Simulation summary

[PBEsol] amorphous SiO2 with 4.1 OH per nm², band of the antisymmetric C-H stretch of CH2 bonded to C and O (mixed with the antisymmetric C-H stretch of CH3 bonded to C; one mode per cell) at the reacting site after the step O-H* + SiMe3(OEt) → O-SiMe2(OEt)* + CH4, 1.5 nm² cell (remark: not checked against measurements; one small patch, and a learned potential made the glass; the product may have lower forms): absolute IR intensity A per cell (E-field perpendicular to the surface) = 0.6 km/mol
[PBEsol] (SH + H)/Ge(100)-(2×1) with one pair on every dimer and all pairs oriented alike along the row, band of the S-H stretch of weakly hydrogen-bonded SH bonded to Ge (2 modes per cell) at the reacting site before the step S-H* + MoO2Cl2 → S-MoO2Cl* + HCl, 1.3 nm² surface cell (remark: not checked against measurements; rough, from few k-points): IR intensity per cell summed over both in-plane directions = 430 km/mol
[r2SCAN+rVV10] Si(100)-(2×1), with one H on each dimer atom, band of the C-C stretch of CH bonded to two C and Hf (mixed with the bend of CH bonded to two C and Hf; the 2nd highest in wavenumber of 3 such; 5 modes per cell) at the reacting site after the step Si-H* + Hf(MeCp)2Me(OMe) → Si-Hf(MeCp)2(OMe)* + CH4, 1.2 nm² cell (remark: not checked against measurements; the product may have lower forms): absolute IR intensity A per cell (E-field perpendicular to the surface) = 1.8 km/mol
[rev-vdW-DF2] (10-10)-oriented β-Si3N4 with 4.5 NH2 and 4.5 NH surface species per nm², band of the twist of NH2 bonded to Hf and Si (mixed with the wag of NH2 bonded to Hf and Si; rock of CH3 bonded to N; one mode per cell) at the reacting site after the step N-H* + Hf(NMe2)4 → N-Hf(NMe2)3* + HNMe2, 1.3 nm² surface cell (remark: not checked against measurements; the product may have lower forms): absolute IR intensity A per cell (E-field perpendicular to the surface) = 13 km/mol
[PBEsol] clean Mo(110) surface, band of the rock of CH3 bonded to Al and Mo (mixed with the rock of CH3 bonded to Al; the lower in wavenumber of 2 such; one mode per cell) at the reacting site after the step AlMe3 → AlMe2* + Me*, 1.1 nm² surface cell (remark: not checked against measurements; the product may have lower forms): absolute IR intensity A per cell (E-field perpendicular to the surface) = 0.5 km/mol